Crystal  Symmetry  Functional  Remark  Lowest photon energy with direct absorption coefficient α_dir ≥ 1 μm⁻¹ [eV]  Calculated absorption onset relative to the band gap [eV]  Lowest photon energy with direct absorption coefficient α_dir ≥ 10 μm⁻¹ [eV]  Absorption coefficient at 589 nm from direct transitions [per μm]  η_max of an ideal 0.5 μm thick solar cell (direct transitions only) [%]
trigonal Cu2O4PrY  P-3m1  r2SCAN shifted to the HSE06 gap  4f levels left out  3.92  0.10  4.00  0.00  0.1